Computed values

rhombohedral BiSbSeTe₂ (space group R3m) was studied in PET-OMat-S+D3(BJ) (machine-learned potential), where its lowest optical phonon at the zone centre (negative if imaginary) equals 46.10 cm⁻¹.
Within DFT (LDA), alpha-Sn (remark: doubtful) is found to have a density of states within about 0.2 eV of the Fermi level of 0.054 states/eV per atom.
hexagonal SiC(11-20) (space group P-6m2) (9.3 Å thick film) was studied in DFT-PBE, where its surface energy equals 1.7 J/m². In the lab, SiC (hexagonal, P63mc) shows a mean surface energy of 3 J/m².
Within PET-OMat-S (machine-learned potential), bcc Fe(001) (7.2 Å thick film) is found to have a surface energy of 2.7 J/m². As measured, Fe (bcc, Im-3m) has a mean surface energy of 2.1 J/m².